First-principles data

formula; space group; functional; result
tetragonal Hf4MoN2; I4/mmm, No. 139; r2SCAN meta-GGA; net spin moment 0.00 μB/atom
KBa2Ti2H3O4; I4/mmm; r2SCAN meta-GGA; average volume per atom 14.7 Å³/atom